Simulation summary

A P atom (in Cl2P; bonded to 2 Cl, and to O and Ir of the surface) of reacted PCl3 (split into Cl2P (on Ir and O) and Cl (on Ir)) on Ir(111), with a quarter layer of O in fcc hollows (2×2) (coverage 0.98 per nm²) was studied in RPBE ΔSCF on r2SCAN+rVV10 geometries (remark: not checked against measurements; other products may be lower), where its core-level P 2p3/2 binding-energy shift (relative to P bonded to 3 Cl in gaseous PCl3, after adding the adsorbate-free surface's work function) equals -2.36 eV. the reaction H2O* → OH* + H* on Al-terminated RuAl(100) precovered with 20.5 O per nm² (1.07 nm² cell) was studied in rev-vdW-DF2 (remark: this method missed its lab check on clean surfaces' barriers; the layer has a lower arrangement that the search missed; the barrier may be too high, as the path starts above the reactants' lowest state; the surface itself rearranges; the layer rearranges into a higher form than its reference, and a lower one may exist; may include a further rebuilding of the surface), where its energy of the transition state relative to the gas-phase reactant equals 0.91 eV and its energy of the transition state less that on the clean surface, both relative to the gas equals 1.14 eV.